First-principles data

Crystal & Symmetry & System & Functional & Remark & Result \\
\hline
Ga vacancy near the interface of Al2O3 on GaN(0001) & - & 6.1 Å into the GaN from interface 1, the Ga face, (0001), of GaN against Al2O3, at a site bonded to 4 N & TASK & one site in one model; the same calculation in HSE06 missed its lab check & U_eff (q = -1) 0.39 eV \\
interstitial H in amorphous In-Ga-Zn oxide (In:Ga:Zn = 2:1:3) & - & 162-atom sample no. 3 & DD-PBE0 & a learned potential made the glass; not checked against measurements & (+1/-1) CTL below the CBM (minimum-energy site for each charge, hydridic H only at -1) -0.52 eV; EC − ε(+1/-1) with each charge state at its lowest-energy site -0.31 eV \\
gaseous SnF2Br2 & - & name: dibromodifluorotin & binary-encounter-Bethe (BEB) theory on Hartree-Fock orbitals with an ωB97M-V threshold & not checked against measurements & Maxwellian electron-impact ionization rate coefficient at Te = 2 eV 1.4e-16 m³/s; Maxwellian electron-impact ionization rate coefficient at Te = 3 eV 1.6e-15 m³/s; Maxwellian electron-impact ionization rate coefficient at Te = 5 eV 1.2e-14 m³/s; Maxwellian electron-impact ionization rate coefficient at Te = 10 eV 7.2e-14 m³/s \\
third intermediate in the aqueous cleavage of the Si-O bond of SiF3-OSi(OH)2F (a cluster model of SiO2) by OH⁻ & - & 3 further explicit waters, etchant at 1 mol/L, associative path; at this point: adduct & ωB97M-V/SMD//B3LYP-D4 & - & Wiberg bond index of the Si–O bond to the leaving group 0.55; partial charge on the central Si from IAO population analysis 1.94 e; partial charge on the leaving oxygen from intrinsic atomic orbital analysis -1.04 e \\
unimolecular decomposition C2F3Cl⁻ → CF2 + CFCl⁻ in vacuum & - & parent molecule: chlorotrifluoroethylene & ωB97M-V//ωB97X-D3(BJ) & not checked against measurements & ΔE_diss(0 K) 2.64 eV \\
gas-phase dissociation FeCp(NH2) → Fe(NH2) + Cp & - & - & PBE0-D3(BJ)//ωB97X-D3(BJ) & not checked against measurements; a ground state's spin is unsure & 0 K bond dissociation energy 3.63 eV \\
CaCu2Ge2 & I4/mmm, No. 139 & - & DFT-PBEsol & not checked against measurements & ballistic conductance per unit area across the (001) plane 0.717 ×10¹⁵ S/m²; ballistic conductance per unit area across the (100) plane 0.550 ×10¹⁵ S/m²; ballistic conductance per unit area across the (110) plane 0.552 ×10¹⁵ S/m²; ballistic conductance per unit area across the (101) plane 0.586 ×10¹⁵ S/m²; ballistic conductance per unit area across the (111) plane 0.567 ×10¹⁵ S/m²; orientation-averaged ballistic conductance per unit area 0.616 ×10¹⁵ S/m² \\
HF/RuAl(110) adsorption system with a bare substrate & - & coverage 1.00 per nm², intact & r2SCAN+rVV10 & at best metastable, as a reacted form is lower in r2SCAN+rVV10 & total Bader charge summed over the adsorbate atoms, net of nuclear charge -0.07 e; work function shift upon adsorption 0.15 eV \\
LiNbO3-type LiTaO3 & - & Na interstitial (Na_i) & DFT-r2SCAN & a lower state may be missing; the guest may have taken a host atom's site & unpaired-electron count n_unp at a net charge of +1 0.0 \\
an O vacancy with added 2 H near the interface of amorphous HfO2 on amorphous InGaZn4O7 & - & 0.2 Å into the amorphous HfO2 from interface 1 & HISS & one site in one model; includes a wider rearrangement of the stack; not checked against measurements & energy required to remove 2 H as free atoms, with the charge staying at +1 3.09 eV \\
the reaction CH3C(C)CHC(C)CH2* → CH3C(C)CH* + CH2CC* on Ru(10-15) & - & - & harmonic transition-state theory on rev-vdW-DF2 & this method missed its lab check on barriers & 200 °C forward rate constant, log10(k/s⁻¹) 1.1; 300 °C forward rate constant, log10(k/s⁻¹) 3.3; 400 °C forward rate constant, log10(k/s⁻¹) 4.9; log10 of the reverse rate coefficient in s⁻¹ per surface site at 300 °C, for unit coverages of the reacting species 4.2 \\
β-Ga2O3 & - & substitutional C impurity at the O site paired with a substitutional F impurity at the O site (C_O–F_O), charge 0, spin 1/2, on the O site with 3 Ga at a mean 1.91 Å and the O site with 3 Ga at a mean 1.87 Å, about C1 symmetry, nucleus: Ga with 1 C at 1.88 Å and 3 O at 1.92 to 1.99 Å, 1.88 Å from the atom with the most spin & PBEsol on HSE06 geometries & this charge is never the stable one; the isotropic part lacks core polarization & Fermi contact term for ⁶⁹Ga -225 MHz; Ga-69 dipolar hyperfine constant A_dip (A∥ = A_iso + 2A_dip) 7.22 MHz \\